Computed values

compound	space group	system	method	remark	result
α-Al2O3	R-3c	Ge on Al's site, charge 0, spin 1/2, about C3 symmetry, nucleus: O with 3 Al at 1.84 to 1.96 Å and 1 Ge at 1.97 Å, 1.97 Å from the atom with the most spin, mean of 3 alike	hybrid DFT (HSE06)	this charge is never the stable one	principal ¹⁷O hyperfine value (smallest in size) -116 MHz; principal ¹⁷O hyperfine value (middle in size) -116 MHz; principal ¹⁷O hyperfine value (largest in size) -177 MHz; core-polarization part of the isotropic ¹⁷O hyperfine coupling 14.9 MHz
triclinic ordered Hf₀.₅Zr₀.₅O₂	No. 2	Al at an interstitial site (Alᵢ), an ordered alloy	hybrid DFT (HSE06)	a lower state may be missing; the host's gap may be too narrow; this method missed its lab check	transition level above valence band (+3/+1) 4.42 eV; transition level below conduction band (+3/+1) 1.02 eV
(2×1)-reconstructed Si(100) surface with each dimer atom capped by one H	-	Cl atom (bonded to In; one of 3 alike) of intact adsorbed InCl3, coverage 0.85 per nm²	HSE06 ΔSCF on r2SCAN+rVV10 geometries	its lab check passed, but had no case like this; at best metastable, as a reacted form is lower	core-level Cl 2p3/2 binding energy (from the vacuum level of the adsorbate-free surface, calibrated to one measured line) 203.55 eV
gas-phase DI channel e⁻ + InHF₂ → 2e⁻ + InHF⁺ + F	-	-	PBE0-D3(BJ)//ωB97X-D3(BJ)	not checked against measurements	thermochemical threshold energy at 0 K 12.32 eV
cubic Nb (columbium)	No. 229	unsupported nanowire of diameter 1.34 nm with its axis along [110], made, 36 atoms per repeat	PBEsol on rescaled r2SCAN geometries	not checked against measurements	excess energy over the bulk crystal (0 K) 0.866 eV/atom; excess energy per nominal surface area (0 K) 2.59 J/m²
a single Cu adatom on Mo(110) with Ni in a quarter of its top layer	-	-	r2SCAN+rVV10	this method missed its lab check on metal adatoms; the program warned about an electronic state; the added element's arrangement is assumed	adsorption energy from the free atom (negative if bound) -3.923 eV
amorphous-phase InGaZnO₄	-	O atom (bonded to 1 Ga and 3 Zn; 2.84 Å from the defect) at an O vacancy holding one H (charge +1; as H on metal; the missing O was bonded to 3 In and 1 Ga; nearest metals In at 2.1 Å, In at 2.2 Å, Ga at 2.3 Å, In at 2.3 Å and Ga at 3.3 Å)	LAK on r2SCAN geometries	such values missed their lab check; a learned potential made the glass	quadrupole coupling C_Q of ¹⁷O -4.01 MHz
unsupported 8-cation-layer (110) slab cleaved from ferroelectric o-ZrO₂ (Pca21)	-	polar axis c, with 1 H2O taken up on each face per 37 Å² cell	r2SCAN+rVV10	not checked against measurements	mean cation Bader charge in cation layer 1 (counted from the surface, mean of both faces) 2.66 e; mean cation Bader charge in cation layer 2 (counted from the surface, mean of both faces) 2.68 e; mean cation Bader charge in cation layer 3 (counted from the surface, mean of both faces) 2.68 e; mean cation Bader charge in cation layer 4 (counted from the surface, mean of both faces) 2.68 e
bare AlN(10-10)	-	surface Al atom (bonded to 3 N and H; 0.1 Å below the adsorbate-free surface's top heavy atom) beside reacted SiHMe3 (split into C2H7Si (on Al and N) and CH3 (on Al)), coverage 1.08 per nm²	HSE06 ΔSCF on r2SCAN+rVV10 geometries	its lab check passed, but had no case like this; other products may be lower	core-level Al 2p3/2 binding-energy shift (relative to the substrate's own line) 0.45 eV
amorphous indium gallium zinc oxide with an atomic ratio of In:Ga:Zn = 2:2:1	-	In atom (bonded to 5 O; 3.03 Å from the defect) at interstitial H (charge -1; as a hydroxyl; nearest metals Zn at 2.4 Å, Ga at 2.5 Å, In at 2.5 Å, In at 3.0 Å and Ga at 3.2 Å)	DFT (r2SCAN)	such values missed their lab check, which had only other elements; a learned potential made the glass; it may ionize in a larger cell; metals trap two of the electrons, and in HSE06 such forms are almost never as stable as charge +1; the sign means little, as η is near 1	quadrupole coupling C_Q of ¹¹⁵In 118 MHz; field-gradient asymmetry η 0.99
bcc W(110) / C2/m CuAl(010) junction	-	listed from the bottom up, matched at 19:2 surface cells, strained by up to 0.4%, each crystal's close-packed rows turned from the last one's by 2°	DFT (r2SCAN)	an idealized interface	interlayer spacing (between the lower W and the upper CuAl) 2.25 Å; shortest W-Al distance (between the lower W and the upper CuAl) 2.62 Å; shortest W-Cu distance (between the lower W and the upper CuAl) 2.60 Å
gas-phase ion-pair formation e⁻ + InMe2(Me-amd) → InMe2⁺ + Me-amd⁻ + e⁻	-	Me-amd: N,N'-dimethylacetamidinato	r2SCAN-D4//ωB97X-D3(BJ)	not checked against measurements	thermochemical threshold energy at 0 K 7.72 eV